DFT results

Calculations on GaPd2MgSr (space group I-4m2) with DFT (PBEsol) yield an elastic modulus C33 of 105.4 GPa, an elastic modulus C44 of 27.02 GPa, a Poisson's ratio from the Hill-averaged bulk and shear moduli of 0.360, an aggregate compressional wave velocity VP of 4.006 km/s, a speed of sound (shear waves, polycrystal) of 1.871 km/s and a θD^el of 229.5 K.
With PBE0, we obtain for TiCsSe2 (space group C2/c) an average volume per atom of 36.5 Å³/atom.